Within RPBE at r2SCAN's lattice, the silicon-oxygen pair (Si_Hf–Oᵢ) in HfO₂ (Pca2₁) (charge +2, at a 3-fold site of O, C1 symmetry, local vibrational mode: the highest of 4, an asymmetric O-O-Si stretch) (remark: its lab check passed, but had no case like this) is found to have a harmonic vibrational frequency of 909 cm⁻¹. Within HISS, a regular C-C bond with added F near the interface of SiO₂ on the polar faces of 4H-SiC (model 4) (1.1 Å deep in 4H-SiC, interface 1, Si-face (0001) 4H-SiC/SiO₂) (remark: one site in one model; the passivant doesn't stay bonded at the defect; its depth differs with its charge; not checked against measurements) is found to have an energy change on passivation with the atomic chemical potential set by F₂ molecules and the Fermi level at the center of the 4H-SiC bandgap (negative if energy is released) of -1.56 eV and a passivation energy ΔE_pass with HF as precursor and 1/2 H₂ as by-product (negative = exothermic), EF at midgap of 4H-SiC of 1.48 eV. The reaction Si-CH3 + H2S → Si-SH + CH4 of one molecule with one Si-CH3 bond in hydrogenated amorphous silicon carbide (SiC:H) with 42% H (modelled as Si40C44H60) (at one 1.86 Å bond picked as typical, with the attacked Si bonded to 4 C, and the leaving C to 3 H and 1 Si at angles of 107°, 113° and 114° to the bond) was studied in PBE0-D3(BJ) on r2SCAN+rVV10 geometries (remark: not checked against measurements; the glass is a bond-switching model), where its insertion energy of the intact molecule from the gas phase to a site beside the bond in the empty glass equals -0.13 eV. Within r2SCAN+rVV10, planar-constrained hexagonal h-AlN with 8.33% of the cations replaced by Ca and 8.33% by Ti (+2% biaxial strain relative to the wurtzite phase's (0001) plane, one Al₄₀Ca₄Ti₄N₄₈ SQS cell) is found to have an effective coordination number around N of 3.8 and an average first-shell bond length of N of 1.902 angstrom. Within rev-vdW-DF2, a supported Pt_6 cluster on NH₂- and NH-covered β-Si₃N₄(10-10) (4.5 and 4.5 per nm², respectively) (lowest-energy isomer identified, without surface reaction) (remark: the same calculation in r2SCAN+rVV10 missed its lab check; an atom lies within the surface; may include a change of the surface itself; a lower flat form between the capping groups may have been missed; rests on an intact structure that is metastable against reacting with the surface; the flat form isn't level) is found to have a dissociation energy for loss of one atom as an isolated adatom of 2.03 eV. the oxidation of the Al–Sb bond in the AlSb cluster model Al(OH)₂(H₂O)-SbH₂ by H₂O₂ in aqueous solution (with 3 extra water molecules treated explicitly, 1 mol L⁻¹ etchant, oxidation via a multistep mechanism) was studied in ωB97M-V/SMD//B3LYP-D4 (remark: this method missed its lab check; the metal has fewer neighbors than in many solids, so may react far more easily than its film; the metal may hold too few waters; ωB97M-V's barriers on metals are below measured ones), where its gas-phase electronic energy term in the Gibbs free energy barrier ΔG‡ at 25 °C equals 93.2 kJ/mol, its solvation contribution to the Gibbs free energy of activation (implicit solvent, 25 °C) equals -53.4 kJ/mol, its ZPE part of the Gibbs barrier (25 °C) equals -5.3 kJ/mol, its thermal enthalpy term in the activation free energy at 25 °C equals -0.2 kJ/mol and its entropy term (-TΔS) of the free energy barrier at 25 °C equals 2.5 kJ/mol. Atomic sulfur adsorbed on the (110) surface of Mo (Im-3m) (surface: vicinal (5 4 -1), unreconstructed, step direction: [1-11], terrace width: 11.5 Å, coverage: 1 S per 8.1 Å of step, site: terrace center, Mo neighbors: 3 (terrace)) was studied in DFT-PBEsol (remark: converged only to about 0.04 eV), where its WF shift vs. the pristine surface equals 0.02 eV. Within PBEsol ΔSCF on r2SCAN+rVV10 geometries, an O atom (in C6H18N3O3Zr; bonded to 2 O; accepting an H bond from O) of the adsorbed product of the step O-Zr(NMe2)3* + O3 → O-Zr(NMe2)2(NMeCH2-OOOH)* (earlier: Zr(NMe2)4 binds at O-H and loses NMe2 as HNMe2) on α-cristobalite SiO₂(101) surface with 4.9 single silanol groups per nm² (surface concentration Γ = 0.61 nm⁻²) (remark: not checked against measurements; the product may have lower forms; less sure, as electrons probably drifted into a level that the hole pulls down) is found to have a core-level shift of O 1s with respect to the O bonded to 2 O in gaseous O₃ of -6.54 eV. wurtzite AlN with Mg on 12.5% of the cation sites and Zr on 12.5% of the cation sites, with the dopants confined to every second basal plane (stress-free, Al36Mg6Zr6N48 cell, uniform polarization reversal through the layered hexagonal structure) was studied in DFT (LDA) (remark: not checked against measurements), where its ferroelectric switching barrier equals 117.1 meV per formula unit, its total energy change on polarization reversal with the dopant configuration frozen equals -0.1 meV per formula unit and its Ps = ΔP/2 along the c axis equals 123.2 μC/cm². An O atom (bonded to 1 In and 3 Zn; 3.11 Å from the defect) at interstitial H (charge -1; as H on metal; nearest metals Zn at 1.7 Å, Zn at 1.7 Å, Ga at 2.9 Å, Zn at 3.1 Å and Ga at 3.4 Å) in amorphous 1:3:6 indium-gallium-zinc oxide was studied in DFT (r2SCAN) (remark: such values missed their lab check; a learned potential made the glass; usually not the lowest form at this charge; the sign means little, as η is near 1), where its ¹⁷O NMR quadrupolar coupling parameter C_Q equals 1.92 MHz and its quadrupolar asymmetry equals 0.98. the elementary step SiH₄* → SiH₃* + H* on the Pt-precovered (17.7 per nm²) Si-terminated PtSi(011) surface, axes b < a < c (surface cell area 1.58 nm²) was studied in RPBE//rev-vdW-DF2 (remark: a bond is so stretched that an adsorbate may be little more than its pieces; the saddle has no imaginary mode on a rigid slab), where its Ea of the reverse step, with the products adsorbed apart as the reference equals 1.82 eV. Within ωB97X-D3(BJ), the reactant complex of the gas-phase abstraction Co(acac)2 + CH3 → Co(CH3C(O)CHC(CH2)O)(acac) + CH4 (quintet; acac: acetylacetonate) is found to have an entropy change from the isolated reactants at 298 K and 1 bar of -82.1 J/(mol K), a net charge of the first reactant fragment from Hirshfeld population analysis of 0.00 e and an integrated spin density on the atoms of reactant 1 of 3.04. Within r2SCAN on HSE06 geometries, Nb on C's site in C (Fd-3m) (charge -1, spin 1, about Td symmetry, nucleus: C with 4 C at 1.54 Å, 4.36 Å from the atom with the most spin, mean of 12 alike) is found to have a N↑ − N↓ in the atom's Voronoi cell of 0.003 electrons. the Rh(cod)(Cp)* + O* → Rh(cyclo-CH₂CH₂CHCHCH₂CHCHCH)(Cp)* + OH* step on Rh(100) (cod: 1,5-cyclooctadiene) was studied in rev-vdW-DF2 (remark: a lower path, on which other bonds change too, may exist), where its r(C···H) of the scissile bond in the transition structure equals 1.53 angstrom, its H···O distance in the TS geometry (bond making) equals 1.13 angstrom, its magnitude of the imaginary frequency at the transition state in the rigid-slab approximation equals 1019 cm⁻¹, its q_Bader(ads) at the TS equals -0.55 e and its ZPE correction to the forward barrier equals -0.18 eV. Within DFT (r2SCAN), a Ga atom (bonded to 5 O; 3.95 Å from the defect) at an O vacancy holding one H (charge -1; as H on metal; the missing O was bonded to 2 In and 1 Ga; nearest metals Ga at 1.7 Å, In at 1.8 Å, In at 2.2 Å, Ga at 3.1 Å and Ga at 3.4 Å) in amorphous 3:2:1 indium-gallium-zinc oxide (remark: such values missed their lab check; a learned potential made the glass; it may ionize in a larger cell; metals trap two of the electrons, and in HSE06 such forms are almost never as stable as charge +1) is found to have a C_Q (e²qQ/h) of ⁷¹Ga of 17.8 MHz and a quadrupolar asymmetry of 0.52. Within DFT (r2SCAN), Pᵢ diffusion in Mo₃Si (Pm-3n) (remark: not checked against measurements) is found to have a migration barrier for 3D diffusion without ZPE correction of 0.16 eV and a zero-point-corrected energy barrier to three-dimensional migration of 0.14 eV. The carbon-phosphorus pair (C_N–P_Si) in sinoite (Si₂N₂O) (lowest formation energy configuration for each q) was studied in DD-r2SCAN (remark: not checked against measurements), where its relaxation volume at charge +1, Fermi level at the top of the valence band equals -2.4 Å^3 and its Ω_rel for q = +1 with EF at the conduction-band minimum equals 7.8 Å^3. Within DFT (r2SCAN), interstitial H at the coincidence interface of Al3Sc(111) with N-terminated wurtzite AlN(000-1) (most stable interstitial site, one solute atom per 1.16 nm², matched at 4:13 surface cells, rotated by 13.9°, AlN strained by 3.2% and 3.2%) (remark: not checked against measurements; an idealized interface, with no sites tried inside the AlN) is found to have a segregation energy, E_seg, with the solute at an interstitial site in bulk Al₃Sc as reference (negative for attraction) of -1.03 eV. Within RPBE ΔSCF on r2SCAN+rVV10 geometries, an N atom (in C2H6N; bonded to 2 C, and to Ti of the surface) of the adsorbed product of the step Hf(NMe2)3* → Hf(NMe2)2* + NMe2* (earlier: Hf(NMe2)4 dissociates at its bond to NMe2) on clean (100) surface of TiN (surface concentration Γ = 0.86 nm⁻²) (remark: not checked against measurements; the program warned about the relaxation's electronic state; the product may have lower forms) is found to have a N 1s core-level shift relative to N bonded to 2 C and Hf in gas-phase Hf(NMe2)4 (adsorbate-free surface's work function added) of -2.49 eV. Within HSE06 on r2SCAN geometries, an O atom (bonded to 3 Ga at 1.83 to 2.00 Å) in amorphous indium-gallium oxide (1:2 In:Ga) (non-defective cell, melt-quench realization 3) (remark: such values missed their lab check; a learned potential made the glass) is found to have a ¹⁷O NMR quadrupolar coupling parameter C_Q of 5.74 MHz. gaseous ZnEt(NiPr2) (name: (diisopropylamido)(ethyl)zinc) was studied in G0W0@ωB97X-D3(BJ)//ωB97X-D3(BJ) (remark: not checked against measurements), where its IE of occupied level 8, numbered from the top with degenerate levels merged equals 12.6 eV, its IE of occupied level 9, numbered from the top with degenerate levels merged equals 13.7 eV, its IE of occupied level 10, numbered from the top with degenerate levels merged equals 14.0 eV, its IE of occupied level 11, numbered from the top with degenerate levels merged equals 14.2 eV, its IE of occupied level 12, numbered from the top with degenerate levels merged equals 14.3 eV and its IE of occupied level 13, numbered from the top with degenerate levels merged equals 14.7 eV. aqueous-phase SnF₃-NHSn(OH)₃ (before the bond indicated by the dash is attacked) was studied in ωB97M-V/SMD//B3LYP-D4, where its WBI of the Sn–N bond to the leaving group equals 0.90, its partial charge on the central Sn from IAO population analysis equals 2.15 e, its IAO-derived partial atomic charge on the N being displaced equals -1.14 e, its E_HOMO equals -10.804 eV and its ε_LUMO (orbital may be diffuse) equals -0.863 eV. Within rev-vdW-DF2 on r2SCAN+rVV10 geometries, an isolated N₂ molecule on free-standing 1L h-BN with a 4-atom pore formed by removing one N and its three nearest neighbours, whose 6 rim atoms are each bonded to one H (remark: r2SCAN+rVV10 missed its lab check on the few such cases measured) is found to have a physisorption energy (negative if bound) of -0.152 eV. Within r2SCAN on r2SCAN+rVV10 geometries, the reaction Si-O + HBr → Si-Br + H-O of one molecule with one Si-O bond in amorphous carbon-doped silicon oxide (SiCOH) with a methyl/Si molar ratio of one third (represented by Si₃₀C₁₀O₅₅H₃₀) (lowest value found among bonds of this type) (remark: the same calculation in r2SCAN+rVV10 missed its lab check on reaction energies; the glass is a bond-switching model) is found to have a ΔE_rxn (vs. free molecule + empty glass, negative = favourable) of -0.13 eV. Within hybrid DFT (HSE06), a hafnium substitutional on yttrium (Hf_Y) in cubic Y₂O₃ (charge 0, spin 1/2, on the Y site with 6 O at a mean 2.28 Å, about C1 symmetry, nucleus: Y with 6 O at 2.24 to 2.38 Å, 3.81 Å from the atom with the most spin) (remark: hardly checked against measurements for such a metal; the orbital term is left out, and may be large; the isotropic part lacks core polarization) is found to have a ⁸⁹Y hyperfine A-tensor eigenvalue of smallest magnitude of -18.7 MHz, an intermediate-magnitude principal value of the ⁸⁹Y hyperfine tensor of -19.8 MHz and a largest-magnitude principal value of the ⁸⁹Y hyperfine tensor of -27.2 MHz. Within PBEsol ΔSCF on r2SCAN+rVV10 geometries, a Cl atom (bonded to Ti of the surface) of reacted SiCl4 (split into Cl3Si (on O and Ti) and Cl (on Ti)) on clean (101)-oriented anatase-type TiO₂ surface (surface concentration Γ = 0.86 nm⁻²) (remark: its lab check passed, but had no case like this; other products may be lower) is found to have a BE(Cl 2p3/2) relative to E_vac of the surface prior to adsorption (single-line experimental calibration) of 203.20 eV. A sodium substitutional on gallium (Na_Ga) in β-Ga₂O₃ (C2/m) (6-coordinate Ga site, mean Ga–O bond length 2.00 Å, spin-only moments 2 μB (charge +2) and 1 μB (charge +1)) was studied in DFT (r2SCAN) (remark: one charge would lose its carrier to a band; such values missed their lab check), where its 1D effective phonon energy ħΩ, charge +2, +2/+1 CCD equals 26 meV, its lattice relaxation energy in charge state +1, starting from the relaxed structure of charge state +2 equals 0.72 eV, its Huang–Rhys factor on the q = +1 potential energy surface, starting from the q = +2 structure equals 19, its 1D effective phonon energy ħΩ, charge +1, +2/+1 CCD equals 28 meV and its spectral width of the emission at T = 0 K (e⁻ capture, initial q = +2) equals 0.47 eV. an unsupported 6-cation-layer (001) slab cleaved from ferroelectric o-Hf₀.₅Zr₀.₅O₂ (Pca21) (polar axis c, Hf and Zr in alternate planes, 1×2 cell, with 2 × (OH⁻ added on the positive face and H⁺ added on the negative face), doped with 1 Y for Hf and 1 interstitial H per 53 Å² cell, dopants in the outermost cation layer at the polarization's positive face) was studied in one-shot HSE06 on r2SCAN+rVV10 orbitals and geometries (remark: not checked against measurements; includes a lasting rearrangement of the host), where its incorporation energy of Y from bixbyite Y₂O₃ and H₂O, with monoclinic HfO₂ as by-product equals -1.076 eV per Y. Within LAK on r2SCAN geometries, an O atom (bonded to 1 In, 1 Ga and 1 Zn; 2.65 Å from the defect) at an O vacancy holding two H (charge 0; as two H on metals; the missing O was bonded to 1 In, 1 Ga and 1 Zn; nearest metals Zn at 2.1 Å, Ga at 2.2 Å, In at 2.6 Å, Ga at 2.8 Å and Zn at 3.1 Å) in amorphous 1:4:1 indium-gallium-zinc oxide (remark: such values missed their lab check; a learned potential made the glass) is found to have a ¹⁷O NMR quadrupolar coupling parameter C_Q of 4.34 MHz. Within hybrid DFT (HSE06), a Si vacancy near the interface of pseudomorphic Ge on Si(001) (0.7 Å into the Si from interface 1, at a site bonded to 2 Ge + 2 Si) (remark: one site in one model) is found to have a total spin magnetic moment (q = 0) of 0.00 μB and a shortest Ge-Ge distance across the vacancy in charge state 0 of 2.93 angstrom. An iridium substitutional on zinc (Ir_Zn) in ZnInGaO₄ (R3m) (modeled as ordered, q = +3 defects at 1E20/cm³, no phonon scattering by electrons or holes) was studied in HSE06 (partly with r2SCAN force constants) + T-matrix and Boltzmann transport (remark: the same calculation in r2SCAN missed its lab check on dopants that give free carriers; the defect's scattering is probably a little low; the real, disordered material conducts heat much less well), where its average phonon-defect scattering rate at 0.5 THz equals 0.061 ns⁻¹, its average phonon-defect scattering rate at 1 THz equals 1.3 ns⁻¹, its average phonon-defect scattering rate at 1.5 THz equals 10 ns⁻¹, its average phonon-defect scattering rate at 2 THz equals 67 ns⁻¹, its average phonon-defect scattering rate at 3 THz equals 98 ns⁻¹ and its average phonon-defect scattering rate at 4 THz equals 140 ns⁻¹. Within ωB97M-V/SMD//B3LYP-D4, ethylenediamine-assisted hydrolysis of the Si–O bond in Si(OSiH₃)₃-OH (SiO₂ cluster model) in aqueous solution (3 added explicit waters, c(etchant) = 1 mol/L, associative path instead of the lowest path located) (remark: this method missed its lab check) is found to have a maximum Gibbs energy rise from the reactants or any minimum to a later transition state at 25 °C of 55.6 kJ/mol.